formula & system & theory & remark & highest-frequency H vibrational mode (harmonic) [cm⁻¹] & net charge on H by Bader partitioning [e] \\
\hline
hydrogen interstitial defect in a-In-W-O, In/W = 14/1 & q = -1, H–In = 1.83 and 1.86 Å, nearest O at 2.57 Å from H & DFT-r2SCAN & a learned potential made the glass; this method's wavenumbers just missed their lab check & 1644 & -0.40 \\
H interstitial in amorphous In-Sn-Zn-O (In:Sn:Zn = 4:1:1) & q = -1, H–In = 1.82 and 1.95 Å, nearest O at 2.67 Å from H & DFT-r2SCAN & a learned potential made the glass; this method's wavenumbers just missed their lab check & 1586 & -0.43 \\
hydrogen interstitial defect in a-In-Nb-O, In/Nb = 5/1 & q = -1, H–In = 1.76 and 1.93 Å, nearest O at 2.44 Å from H & DFT-r2SCAN & a learned potential made the glass; this method's wavenumbers just missed their lab check & 1790 & -0.40 \\